First-principles data

C at the Σ11 (332)[11̄0] STGB in bcc W, one solute atom per 0.94 nm² | r2SCAN meta-GGA (remark: this method missed its lab check) | segregation energy from an interstitial site in bulk W (negative if bound) (most stable site): -2.80 eV